Simulation summary

Crystal  Space group  Theory  Single-crystal elastic constant C44 [GPa]  Poisson's ratio (Hill)  Polycrystalline P-wave velocity [km s⁻¹]  Isotropic aggregate V_S [km s⁻¹]  θ_D^el [K]
lithium vanadium niobium oxide (Li2VNbO6)  R3  CHGNet 0.3.0 (machine-learned potential)  37.92  0.263  5.846  3.313  501.6